First-principles data

Compound, Symmetry, Case, Method, Remark, E_surf [J m-2]
MoCoSi, F-43m, "(110) slab, 5.9 Å thick", PBEsol, doubtful: it includes the strain energy of another functional's geometry, 2.30
V3B4, Immm, "(100) slab, 7.4 Å thick", MACE-MPA-0 (machine-learned potential), -, 3.86
NbP2, C2/m, "(100) surface, 11.6 Å film", MACE-MPA-0 (machine-learned potential), -, 1.82
HfTiSi2, Pmc21, "(010) slab, 5.1 Å thick", MACE-MPA-0 (machine-learned potential), -, 2.16